Calculated properties

BaSb in P-6m2, #187
functional: derived from the RPA on formation and cohesion (on PBEsol's orbitals)
compound E_f per Ba atom (RPA): -2.28 eV